First-principles data

HSE06-D3(BJ)//r2SCAN+rVV10 predicts that the reaction [C2H2N3]* + Mo(CO)6 → [C2H2N3]Mo(CO)5* + CO at a full inhibitor layer of 1,2,4-triazole (bound by triazole + OH* → C2H2N3* + H2O; 3.4 per nm²) on amorphous SiO2 surface with an OH density of 4.1 nm⁻² (1.45 nm² cell) (remark: not checked against measurements; an unconfirmed saddle; one patch of a glass that a learned potential made; the slab has a lower form) has an apparent barrier (transition state vs. separated reactants) of 0.84 eV and an activation barrier relative to the adsorbed state of 1.47 eV.

HSE06 gives the N–H complex (N_O–H_i) in bixbyite indium oxide (space group #206) (in its lowest form at each charge) (remark: not checked against measurements) a formation energy relative to the unstrained crystal at -1.5% hydrostatic volume strain, defect charge 0 of 57 meV, a formation energy relative to the unstrained crystal at +1.5% hydrostatic volume strain, defect charge 0 of -56 meV, a formation energy relative to the unstrained crystal at -2% biaxial strain in the (001) plane, most stable orientation, defect charge 0 of 38 meV, a formation energy relative to the unstrained crystal at +2% biaxial strain in the (001) plane, most stable orientation, defect charge 0 of -108 meV, a formation energy at -1% strain under [110] uniaxial stress relative to the unstrained crystal, charge state 0, energetically most favourable orientation of 0 meV and a formation energy at +1% strain under [110] uniaxial stress relative to the unstrained crystal, charge state 0, energetically most favourable orientation of -26 meV.

r2SCAN+rVV10 gives ZrO2 (Pca2₁) doped with Ce at 12.5% of the cation sublattice ((001) film at -2% biaxial strain, one quasi-random Zr28Ce4O64 cell) a Bader charge of Ce (average) of 2.41 e, a Bader charge of Zr (average) of 2.69 e and a Bader charge of O (average) of -1.33 e.

CCSD(T)//ωB97X-D3(BJ) predicts that the gas-phase dissociative ionization e⁻ + ScCl3 → ScCl2 + Cl⁺ + 2 e⁻ (remark: not checked against measurements) has a thermodynamic threshold energy at 0 K of 18.36 eV.